Sc2BiSe (space group R-3m) was studied in DFT (PBEsol), where its crystallographic density D_x equals 6.915 g/cm3, its avg. NN distance r_NN equals 2.779 angstrom, its unit cell dimension a equals 3.963 angstrom, its c lattice constant equals 20.01 angstrom and its average Sc-site bond length (6 nearest neighbors) equals 2.836 angstrom.
Within HSE06 hybrid DFT, Cs2VMnF6 (space group Fm-3m) is found to have a crystallographic density D_x of 5.004 g/cm3, an avg. NN distance r_NN of 2.328 angstrom, a unit cell dimension a of 8.639 angstrom and an average Cs-site bond length (12 nearest neighbors) of 3.054 angstrom.
Within r2SCAN meta-GGA, SnHf2SiO8 (space group C2/m) is found to have a crystallographic density D_x of 7.871 g/cm3, an avg. NN distance r_NN of 1.905 angstrom, a unit cell dimension a of 9.203 angstrom, a unit-cell parameter b of 6.159 angstrom, a c lattice constant of 4.703 angstrom and an angle between the a and c axes of the conventional cell of 90.22 degrees.
Within r2SCAN meta-GGA, Cu2B2STeSe2 (space group C2) is found to have a crystallographic density D_x of 5.611 g/cm3, an avg. NN distance r_NN of 2.106 angstrom, a unit cell dimension a of 10.93 angstrom, a unit-cell parameter b of 5.307 angstrom, a c lattice constant of 5.344 angstrom and an angle between the a and c axes of the conventional cell of 117.0 degrees.
SrCa2Au3 (space group P4/mmm) was studied in r2SCAN meta-GGA, where its crystallographic density D_x equals 8.503 g/cm3, its avg. NN distance r_NN equals 3.139 angstrom, its unit cell dimension a equals 3.672 angstrom, its c lattice constant equals 10.98 angstrom and its average distance from the Au site to the atoms in its nearest-neighbour shell equals 3.355 angstrom.
In3Al5P6Bi2 (space group R3m) was studied in r2SCAN meta-GGA, where its crystallographic density D_x equals 4.505 g/cm3, its avg. NN distance r_NN equals 2.482 angstrom, its unit cell dimension a equals 4.105 angstrom, its c lattice constant equals 82.09 angstrom and its average Bi-site bond length (4 nearest neighbors) equals 2.715 angstrom.
CuPtNiAl3 (space group P4mm) was studied in r2SCAN meta-GGA, where its crystallographic density D_x equals 8.461 g/cm3, its avg. NN distance r_NN equals 2.546 angstrom, its unit cell dimension a equals 2.993 angstrom, its c lattice constant equals 8.726 angstrom and its average Cu-site bond length (8 nearest neighbors) equals 2.571 angstrom.
Bi4Te4SeS (space group P2/m) was studied in r2SCAN+rVV10, where its crystallographic density D_x equals 7.463 g/cm3, its avg. NN distance r_NN equals 3.033 angstrom, its unit cell dimension a equals 7.411 angstrom, its unit-cell parameter b equals 4.280 angstrom, its c lattice constant equals 10.52 angstrom and its angle between the a and c axes of the conventional cell equals 103.5 degrees.